DFT results

BaMn2Fe4O11 (space group Cc) by r²SCAN+U → elastic modulus c11 339 GPa, elastic modulus c12 134 GPa, elastic modulus c13 113 GPa, elastic modulus c22 344 GPa, elastic modulus c23 106 GPa, elastic modulus c33 193 GPa
I4LiPa (space group C2/m) by r²SCAN+rVV10 → in-plane hole mass 2.9 mₑ, hole density-of-states effective mass 6.7 mₑ, Nv at 300 K 4.3e+20 cm⁻³, separation of the two highest valence bands in the VBM spin channel 0.02 eV, splitting between the highest spin-up and highest spin-down valence states 2.28 eV
Cl6CsSrU (space group P-31c) by r²SCAN+U → opposite-spin valence band edge below the VBM 3.40 eV, opposite-spin conduction band edge above the CBM 0.31 eV
Mg2O4Si (space group Cmc21) by DFT-HSE06 → calculated direct gap Eg^dir 6.75 eV, calculated band gap including spin-orbit coupling 6.75 eV [experiment: Mg2O4Si (forsterite, Pnma): band gap = 8.4 eV (single crystal)]